DFT results

[LAK on r2SCAN geometries] amorphous InGaZnO4 (cooled at 3 K/ps), Zn atom (bonded to 4 O; 2.04 Å from the defect) at an O vacancy (charge 0; the missing O was bonded to 2 In and 1 Zn; nearest metals In at 1.8 Å, In at 1.9 Å, Zn at 2.0 Å, Ga at 3.0 Å and Zn at 3.4 Å) (remark: such values missed their lab check; a learned potential made the glass): quadrupole coupling C_Q of ⁶⁷Zn = 28.5 MHz